Calculated properties

Crystal  Symmetry  Case  Functional  Remark  Result
amorphous Ga-Zn oxide (Ga:Zn = 1:5)  -  O atom (bonded to 1 Ga and 3 Zn; to 1 Ga and 2 Zn without the defect; 3.13 Å from the defect) at an O vacancy with one H 2.3 Å away (charge -1; as H on metal; the missing O was bonded to 2 Ga and 1 Zn; the metals nearest to the vacant site are Ga at 1.6 Å, Ga at 1.8 Å, Zn at 2.5 Å, Zn at 2.9 Å and Zn at 3.3 Å)  r2SCAN  such values missed their lab check; a learned potential made the glass; metals trap two of the electrons, and in HSE06 such forms are almost never as stable as charge +1  C_Q (e²qQ/h) of ¹⁷O 3.92 MHz; electric-field-gradient (EFG) asymmetry η 0.03
P in place of one Ti atom 2.2 Å below the TiN(100) surface  -  -  r²SCAN+rVV10 on rescaled rev-vdW-DF2 geometries  the same calculation in rev-vdW-DF2 missed its lab check on pure metals  E_form(P_Ti) with respect to PH3(g) − 3/2 H2(g) and solid Ti 6.25 eV; segregation energy E_seg with respect to the same type of site at a depth of 4.2 Å (negative if this site is favoured) -0.02 eV
MgO (magnesium oxide)  -  substitutional N impurity at the O site next to a substitutional Ga impurity at the Mg site, charge -1, spin 1/2, about C4v symmetry, nucleus: O with 5 Mg at 1.97 to 2.08 Å, 2.49 Å from the atom with the most spin  HSE06  this charge is never the stable one  principal component of A(¹⁷O) with the smallest absolute value -141 MHz; intermediate-magnitude principal value of the ¹⁷O hyperfine tensor -141 MHz; ¹⁷O principal hyperfine coupling constant (largest in magnitude) -184 MHz; core contribution to the ¹⁷O Fermi contact term 8.97 MHz
outward Cl diffusion step at the NiSi(111) surface terminated by Ni and Si  -  axes b < a < c, 1.3 Cl atoms/nm², from its most stable site 2.15 to 4.3 Å deep to that on the surface  rev-vdW-DF2  not checked against measurements; a whole plane shifted sideways, so it may depend on the slab's size; metastable, as a structure with a displaced host atom lies over 1 eV lower; rough, as the saddle is mainly a motion of other atoms; the saddle leads to a state with a displaced host atom  zero-point vibrational energy (ZPVE) correction to the barrier height -0.01 eV
the gas-phase dissociative ionization e⁻ + MgCp(NHtBu) → Mg(NHtBu) + Cp⁺ + 2 e⁻  -  -  r²SCAN-D4//ωB97X-D3(BJ)  not checked against measurements  0 K thermochemical threshold energy 11.63 eV
amorphous In-Zn-O with In:Zn = 2:1  -  Zn atom (neighbours O at 1.94, 1.96, 2.06 and 2.10 Å; nearest metal Zn at 2.93 Å; 3.77 Å from the defect) at interstitial H (charge +1; as a hydroxyl; nearest metals Zn at 2.4 Å, In at 2.5 Å, Zn at 2.5 Å, In at 2.9 Å and Zn at 3.1 Å)  r2SCAN  not checked against measurements; a learned potential made the glass; without the cell's charged background, about 0.2 eV higher per unit of positive charge; with the core hole its sign may differ  initial-state zinc 1s core-electron binding energy minus its mean value in the film without defects 0.26 eV; Zn 1s binding energy shift in the initial-state approximation, relative to the same atom without the defect 0.44 eV
Ti2AlN  P63/mmc  Sb migration by the vacancy mechanism, on Al's site, paired with a vacancy of Al  optB86b-vdW on r²SCAN geometries  the same calculation in r2SCAN missed its lab check; diffusion in real samples may be far faster  activation energy of diffusion with equilibrium vacancies, referenced to bulk Al 3.50 eV
sixfold-coordinated site on GaF3(01-12)  -  top Ga atom (originally bonded to 6 F) carrying 3 Me2amd (the surface has 3 F fewer; Me2amd = N,N'-dimethylacetamidinate), 2.01 nm² slab cell  r²SCAN+rVV10  a state may be metastable  Ga Bader charge 1.92 e; combined Bader charge of the ligands -1.27 e; displacement of the Ga atom toward the vacuum 1.80 angstrom; minimum bond length of the Ga atom to the surface 1.97 angstrom; no. of Ga-surface bonds left 2
amorphous In-Ga-Zn oxide (In:Ga:Zn = 2:1:3)  -  Zn atom (with a share of the trapped electrons; neighbours O at 2.01, 2.04 and 2.14 Å; nearest metal In at 2.67 Å; 4.14 Å from the defect) at an O vacancy holding one H (charge -1; as H on metal; the missing O was bonded to 3 In; nearest metals In at 2.1 Å, In at 2.6 Å, In at 2.6 Å, Ga at 2.6 Å and Ga at 3.1 Å)  r2SCAN  such values missed their lab check; a learned potential made the glass; the structure isn't a minimum in HSE06; it may ionize in a larger cell; metals trap two of the electrons, and in HSE06 such forms are almost never as stable as charge +1; the sign means little, as η is near 1  ⁶⁷Zn quadrupole coupling constant (C_Q) 12.2 MHz; electric-field-gradient (EFG) asymmetry η 0.88
the gas-phase dissociation Y(vinyl)3⁻ → Y(vinyl)2⁻ + C2H3  -  -  ωB97M-V//ωB97X-D3(BJ)  not checked against measurements  D(0 K) 3.10 eV
the reaction Rh(C2H4)2(Cp)* → Rh(C2H4)2* + (Cp)* on Rh(111) precovered with 7.6 CO per nm²  -  1.57 nm² cell  RPBE//rev-vdW-DF2  DFT didn't follow the whole path; the reactant is unbound in this method, so this means little  activation energy from the adsorbed reactant 0.58 eV
pristine (110) face of RuAl  -  ordered monolayer of the thiol C6HF5S (R-SH → RS* + ½ H2, R = pentafluorophenyl)  BEEF-vdW on rev-vdW-DF2 geometries  this kind of calculation missed its lab check; r2SCAN+rVV10's magnetism here may be an artefact; at one density or more, a packing with broken molecules is lower, so the layer may not last  surface density that minimises the energy per adsorbed molecule (2.66, 3.19 and 3.99 compared) 2.66 molecules/nm²
an interstitial N2 molecule in amorphous InGaZnO4 (cooled at 270 K/ps)  -  at a site beside a void where it rests at charge 0 as an N2 molecule, with N bonded to no metal, and N bonded to In at 2.52 Å, Fermi level at the conduction band minimum, against N2 gas  r2SCAN  a learned potential made the glass; not checked against measurements; without dispersion; one site in one model  E^f (q = 0) 0.67 eV
the reaction (CH3)2NNH2* → N(CH3)2* + NH2* on Ru(0001) precovered with 9.8 CO per nm²  -  1.02 nm² cell  harmonic transition-state theory on RPBE//rev-vdW-DF2  the layer rearranges into a higher form than its reference, and a lower one may exist; may be too fast, as any rise to the separated fragments isn't counted; the reactant is unbound in this method, so this means little  log10 of the forward rate constant in s⁻¹ at 200 °C 2.0; log10 of the forward rate constant in s⁻¹ at 300 °C 4.0; log10 of the forward rate constant in s⁻¹ at 400 °C 5.5
Si(111), with one H on each top Si atom  -  O atom (in C2H2F3O2; bonded to H and C) of reacted CF3COOH (turned into C2H2F3O2 (with H from the slab, on Si)), coverage 0.87 per nm²  HSE06 ΔSCF on r²SCAN+rVV10 geometries  other products may be lower  O 1s core ionization energy (relative to the vacuum level of the surface with no adsorbate, calibrated using one experimental peak) 538.23 eV
InP (indium phosphide)  F-43m, No. 216  ordered alloy with Al substituting for 1 of 8 In atoms, In7AlP8 (F-43m), uncharged cell, pure shear stress on (111) along [11-2], other stresses zero  r2SCAN  -  strain perpendicular to the slip plane at a shear strain of 1.4% 0.0 %; strain perpendicular to the slip plane at a shear strain of 3.5% 0.0 %; strain perpendicular to the slip plane at a shear strain of 7% 0.0 %; strain perpendicular to the slip plane at a shear strain of 10.5% 0.0 %; strain perpendicular to the slip plane at a shear strain of 14% -0.1 %; strain perpendicular to the slip plane at a shear strain of 17.5% -0.2 %